First-principles data

Compound & Symmetry & Case & Method & Remark & Result \\
\hline
MoP & No. 187 & suspended (10$\bar{1}$0)-oriented film, 1.12 nm in thickness,, [1$\bar{2}$10] transport at 300 K, asymmetrically terminated film of 8 atomic planes, P-terminated top side decorated with ordered Cl adatoms at an areal density of 9.7 nm⁻² & PBEsol + non-self-consistent spin-orbit coupling on rescaled r2SCAN geometries & not checked against measurements; the adsorbed atoms are so close that they probably repel and overlap & ballistic conductance per unit width at E − E$_{F}$ = -0.2 eV 8.62 G₀/nm; ballistic conductance per unit width at E − E$_{F}$ = -0.1 eV 8.08 G₀/nm; ballistic conductance per unit width at E − E$_{F}$ = +0.1 eV 7.94 G₀/nm; ballistic conductance per unit width at E − E$_{F}$ = +0.2 eV 8.16 G₀/nm \\
elementary step Ta(NH$_{3}$)I$_{2}$* → Ta(NH$_{2}$)I$_{2}$* + H* on the N-terminated (10$\bar{1}$1) surface of ε-phase TaN & - & - & harmonic transition-state theory on r2SCAN+rVV10//rev-vdW-DF2 & the same calculation in rev-vdW-DF2 missed its lab check on barriers; the barrier may be too low, as DFT didn't follow the whole path; the barrier may be far too high, as the path may not begin at the reactant's lowest pose & log10 k$_{fwd}$ (s⁻¹) at 200 °C 0.0; log10 k$_{fwd}$ (s⁻¹) at 300 °C 2.1; log10 k$_{fwd}$ (s⁻¹) at 400 °C 3.6; log10 k$_{b}$ (s⁻¹ per site, unit coverages) at 300 °C -7.3 \\
tetragonal (P42/nmc) Hf0.5Zr0.5O2 with Sn on 12.5% of the cation sites & - & stress-free, one quasi-random Hf14Zr14Sn4O64 cell & HSE06 & not checked against measurements; the tetragonal cell is distorted, and is tetragonal only on average & mean high-frequency relative permittivity 4.49 \\
gaseous RuCp(CO) & - & name: carbonyl(cyclopentadienyl)ruthenium & ωB97M-V//ωB97X-D3(BJ) & - & energy of the optimised cation relative to the vertically ionised molecule -0.25 eV; E(anion//anion) − E(anion//neutral) -0.21 eV \\
amorphous InGaZnO4 & - & O atom (of a hydroxyl; neighbours Ga at 1.96 Å (which has 4 O), Zn at 2.16 Å (4 O), Ga at 2.17 Å (5 O); H at 0.984 Å; 0.98 Å from the defect) at interstitial H (charge -1; as a hydroxyl; nearest metals Zn at 2.3 Å, Ga at 2.3 Å, Ga at 2.5 Å, Ga at 2.6 Å and Zn at 2.9 Å) & r2SCAN ΔSCF & a learned potential made the glass; it may ionize in a larger cell; metals trap two of the electrons, and in HSE06 such forms are almost never as stable as charge +1; without the cell's charged background, about 0.2 eV higher per unit of positive charge & E$_{B}$(O 1s) − ⟨E$_{B}$(O 1s, defect-free film)⟩ 1.03 eV \\
magnesium-doped wurtzite ZnO (16.7% of cation sites) & - & (0001) thin film under 0% biaxial strain, one quasirandom Zn$_{40}$Mg$_{8}$O$_{48}$ supercell & r2SCAN & not checked against measurements & static dielectric constant perpendicular to c at fixed strain 8.00; ε$_{zz}$ (static, z ∥ c) at constant strain 8.92 \\
gas-phase dissociative electron attachment e⁻ + SiCl2(NEtMe) → SiCl(NEtMe)⁻ + Cl & - & - & B2GP-PLYP-D3(BJ)//ωB97X-D3(BJ) & not checked against measurements & E$_{th}$ (thermochemical, 0 K) 2.50 eV \\
the reaction MoO2I2* → MoO2I* + I* on Mo(110) & - & - & harmonic transition-state theory on RPBE//rev-vdW-DF2 & a bond is so stretched that an adsorbate may be little more than its pieces; it probably has a faster way to split & log10 k$_{b}$ (s⁻¹ per site, unit coverages) at 300 °C 6.3 \\